Computed values

Formula & Space group & Theory & Density [g/cm³] \\
\hline
CrMn₇La₂Ca₆O₂₄ & P1̄ & r2SCAN+U & 5.16 \\